{"compound": "ruthenium", "space_group": "P6₃/mmc", "system": "Cu_Ru-O_i pair, separated by 3.10 Å, 2 host atoms adjacent to both, 4 Ru around O, 96-site supercell", "method": "r²SCAN", "shortest O-Ru distance [Å]": 1.88}
{"compound": "amorphous oxide of In and Ga in the atomic ratio 1:2", "system": "Ga atom (neighbours O at 1.84, 1.86, 2.08 and 2.18 Å; H at 1.54 Å; nearest metal Ga at 3.08 Å; 1.54 Å from the defect) at an O vacancy with two H 3.5 and 4.1 Å away (charge 0; as two H on metals; the missing O was bonded to 1 In and 2 Ga; the metals nearest to the vacant site are Ga at 2.0 Å, In at 2.0 Å, Ga at 2.3 Å, In at 3.0 Å and In at 3.5 Å)", "method": "HSE06 on r2SCAN geometries", "remark": "such values missed their lab check; a learned potential made the glass", "quadrupole coupling C_Q of ⁷¹Ga [MHz]": 30.5, "field-gradient asymmetry η": 0.21}
{"compound": "Mg2 adsorbed on clean wurtzite ZnO(10-10)", "system": "lowest-lying isomer found, unreacted with the support", "method": "HSE06+D3(BJ)//r2SCAN+rVV10", "remark": "the same calculation in r2SCAN+rVV10 missed its lab check; rests on an intact structure that is metastable against reacting with the surface; the program warned about an electronic state", "binding energy per atom against isolated adatoms (positive if bound) [eV]": 0.02, "energy to detach one atom as an isolated adatom [eV]": 0.04, "binding energy per atom against free atoms (positive if bound) [eV]": 1.79}
{"compound": "the reaction Co(tmeda)Cl2* + SiCl3* → Co(tmeda)Cl* + SiCl4* on Si-terminated CoSi2(111)", "system": "tmeda: tetramethylethylenediamine", "method": "r2SCAN+rVV10//rev-vdW-DF2", "remark": "this method puts whole depositions too far uphill", "reaction energy (each species adsorbed separately) [eV]": 0.92}
{"compound": "Ga dangling bond with three N back-bonds and added OH near the SiO₂ interface on the polar faces of GaN", "system": "depth 0.6 Å in the GaN, Ga-polar (0001) face against SiO₂, interface 1", "method": "HISS", "remark": "one site in one model; a metastable level in HSE06; a lower structure may be missing; the passivant also bonds to other atoms; its depth differs with its charge; the same calculation in HSE06 missed its lab check", "transition level above valence band of GaN (+2/+1) [eV]": 0.22}
{"compound": "monoclinic gallium oxide", "system": "point defect K_Ga, charge -1, spin 1/2, on the Ga site with 6 O at a mean 2.00 Å, about C1 symmetry, nucleus: Ga with 6 O at 1.93 to 2.08 Å, 3.26 Å from the atom with the most spin", "method": "r2SCAN on HSE06 geometries", "remark": "this charge is never the stable one", "quadrupole coupling eQVzz/h of ⁶⁹Ga [MHz]": 9.65, "net spin on the atom (in its Voronoi cell) [electrons]": -0.002}
{"compound": "reaction Al(CH3CH(CH2)CH3)3* → Al(CH3CH(CH2)CH3)2* + CH3CH(CH2)CH3* on Al/Ni-terminated NiAl(110) precovered with 1.8 acac per nm²", "system": "1.64 nm² cell, acac: acetylacetonate", "method": "harmonic transition-state theory on r2SCAN+rVV10//rev-vdW-DF2", "remark": "the same calculation in rev-vdW-DF2 missed its lab check on clean surfaces' barriers; may be too fast, as any rise to the separated fragments isn't counted", "log10 of the forward rate constant in s⁻¹ (200 °C)": 10.4, "log10 of the forward rate constant in s⁻¹ (300 °C)": 10.9, "log10 of the forward rate constant in s⁻¹ (400 °C)": 11.2, "log10 of the reaction probability per collision from the gas (300 °C, if the layer doesn't block it)": 0.0}
{"compound": "gaseous Fe3(CO)9Te2", "system": "from the crystal with space group P-1, 2 formula units per primitive cell", "method": "r2SCAN on an unrelaxed geometry taken from a crystal", "energy of the S = 7 state relative to the S = 0 state [kJ/mol]": 1610}
{"compound": "slab of hexagonal wurtzite ZnO(0001) in contact on both sides with the (0001) surface of short-circuited titanium electrodes", "system": "8 cation layers, hexagonal close-packed Ti strained to fit the film, single ferroelectric domain", "method": "PBEsol on r2SCAN+rVV10 geometries", "remark": "not checked against measurements; an electrode reconstructed; an interface reacted; carriers spilled into the film in r2SCAN+rVV10, so barriers and fields reflect a pinned band edge, not the interface", "out-of-plane electric field in the film (negative if it opposes the polarization) [MV/cm]": 2.7}
{"compound": "Pmc21 MgZnO₂ doped with 2.6×10^21 cm^-3 Al on Zn sites (12.5% substitution)", "system": "ordered alloy, periodic array of neutral dopants, at the undoped r2SCAN lattice, site symmetry m", "method": "r²SCAN", "remark": "not checked against measurements", "mean nearest-neighbor distance of Al [Å]": 1.794, "shortest nearest-neighbor distance of Al [Å]": 1.790, "longest nearest-neighbor distance of Al [Å]": 1.796, "displacement of Al from the lattice site [Å]": 0.01, "mean nearest-neighbor distance of the replaced atom in the undoped host [Å]": 1.982}
{"compound": "H_i defect in amorphous In-Hf-Zn oxide, cation ratio In:Hf:Zn = 3:1:2", "method": "DD-PBE0", "remark": "a learned potential made the glass; not checked against measurements; some of its traps are shallow in r2SCAN, and may ionise in a larger cell", "standard deviation over sites of the energy as a hydroxyl beside two trapped electrons less that as a hydride (charge -1) [eV]": 0.31}
{"compound": "SnS-type Janus monolayer PbSnTe₂ having Sn–Te atoms on the top face and Pb–Te atoms on the bottom face", "system": "uniform polarization reversal at fixed lattice", "method": "r²SCAN", "remark": "not checked against measurements", "switching barrier [meV per 4-atom cell]": 8.28}